{"formula": "monoclinic hafnium oxide", "sg": "No. 14", "case": "calcium atom occupying a hafnium lattice site, charge -1, spin 1/2, about C1 symmetry, nucleus: O with 3 Hf at 2.04 to 2.16 Å, 2.65 Å from the atom with the most spin", "xc": "DD-PBE0 on HSE06 geometries", "remark": "this charge is never the stable one", "¹⁷O A_iso [MHz]": -12.6, "electron–nuclear dipolar coupling constant T for ¹⁷O (A∥ = A_iso + 2T) [MHz]": -13.7, "oxygen-17 quadrupole coupling constant (QCC) [MHz]": -1.44, "site spin magnetisation (Voronoi-cell integration) [electrons]": 0.079}